Task: estimate the DSH result for monoclinic RbAsBr4 (C2, no. 5).
Answer: computed minimum direct band gap 4.480 eV

Q: What does GW (G₀W₀@PBE) give for cubic KYHfTiO6 (F-43m, no. 216)?
A: The computed minimum direct band gap is 3.791 eV.

Q: What does SCAN0 give for monoclinic In3AsS3 (Cm, no. 8) ((010) in-plane biaxial strain of -2.25%)?
A: The computed minimum direct band gap is 2.261 eV.

Q: What does r2SCAN+D3(BJ) give for monoclinic C16H10HgN4S4 (C2, no. 5) ((001) in-plane biaxial strain of -0.8%)?
A: The computed minimum direct band gap is 2.681 eV.

Q: What does DD-r2SCANH give for trigonal KCdInCl6 (P312, no. 149) (in the unit cell of RbCdInCl6)?
A: The computed minimum direct band gap is 6.980 eV.

Task: estimate the HSE06 result for tetragonal LaSF (P4/nmm, no. 129).
Answer: computed minimum direct band gap 2.320 eV and median optical transition energy E_med 7.447 eV
As measured, it has an optical gap of 3.0 eV (tetragonal, PbFCl type, diffuse reflectance).

Task: estimate the r2SCAN0 result for Ga4AlB3Sb8 (Pmm2).
Answer: computed minimum direct band gap 1.131 eV

Q: What does PBEsol+U give for V2MoO8 (Cmm2) (+0.75% uniaxial strain along [100])?
A: The computed minimum direct band gap is 1.644 eV.